Calculated properties

According to r²SCAN, the (100) surface of Mg2Ru2P in P4/mbm (9.0 Å film) has a surface energy of 1.9 J/m^2.
At the rMS-RPBEl level, Co3Cu5 in No. 69 shows a net spin moment of 0.7 μB/atom.
At the GGA-PBEsol level, BaNb6ZnO9 in No. 24 (dopants far apart) (remark: doubtful) shows an energy of the pair relative to the two isolated defects of 0.112 eV.
According to HSE, a phosphorus dopant on a nitrogen site (P_N) (3-fold site) in Th3N4 in No. 166 (doped with 25% phosphorus) has a unit-cell edge length a of 3.962 Å, a c of 29.28 Å, a doped-site bond distance d_avg, averaged over the 3 nearest neighbours of 2.918 Å and a relative variation of the volume per atom of 12.85 %.
According to r2SCAN+SOC, a molybdenum dopant on a tungsten site (Mo_W) (site 4 of 5) in V2W5C2N5 in No. 156 (doped with 6.67% molybdenum) has a density of states N(E) averaged over approximately EF ± 0.4 eV of 0.321 states/eV per atom.
According to LDA, a platinum dopant on a nickel site (Pt_Ni) in Ni2Zn3Ge in No. 227 (1-in-8 replacement) has a density of states N(E) averaged over approximately EF ± 0.4 eV of 0.330 states/eV per atom.
According to GGA-PBEsol, a neutral O interstitial in MnSn4 in Fmmm (30-atom cell) (remark: doubtful: the result may have an error that comes from the set-up or the analysis) has a largest atomic spin magnetic moment of 2.731 μ_B.
According to r2SCANh, In2Ga2Al2AsSb5 in No. 1 has a calculated bandgap of 1.0 eV.